DFT results

Ni2Al3 (P-3m1), interstitial He, under 1 bar of He, if no compound forms | RPBE on rescaled r2SCAN geometries (remark: not checked against measurements) | log₁₀ ceq (dissolved He atoms per host atom, T = 100 °C) -30.4 | log₁₀ ceq (dissolved He atoms per host atom, T = 400 °C) -19.9 | log₁₀ ceq (dissolved He atoms per host atom, T = 800 °C) -15.1